Simulation summary

Q: What does HSE06 give for near-interface N_O in an a-Al₂O₃/a-InGa₃Zn₂O₈ stack (mixed Ga/In coordination (2 Ga, 1 In), 1.1 Å inside a-InGa₃Zn₂O₈ from interface 1) (remark: one site in one model; a metastable level; the glass itself may hold the carrier; includes a wider rearrangement of the stack; not converged with the cell's size; this method missed its lab check; includes rebonding)?
A: The Franck–Condon (vertical) transition level from charge +1 to +2, above E_v of a-InGa₃Zn₂O₈ is 0.47 eV, the energy gained by relaxing the defect in charge state +2 from the geometry of charge state +1 is 1.95 eV and the mass-weighted atomic displacement on charge capture or emission, ΔQ (+2/+1) is 5.5 amu^½ Å.

Q: What does HSE06 give for interstitial O near the a-HfO₂/a-InGa₃Zn₂O₈ interface (0.3 Å from interface 1 on the a-InGa₃Zn₂O₈ side, q = +1: 1 O + 2 Zn neighbours, q = -2: 2 Hf + 2 Zn neighbours) (remark: one site in one model; not converged with the cell's size; this method missed its lab check; includes rebonding)?
A: The Franck–Condon (vertical) transition level from charge +1 to 0, above E_v of a-InGa₃Zn₂O₈ is 3.56 eV, the energy gained by relaxing the defect in charge state 0 from the geometry of charge state +1 is 1.80 eV and the mass-weighted atomic displacement on charge capture or emission, ΔQ (+1/0) is 7.6 amu^½ Å.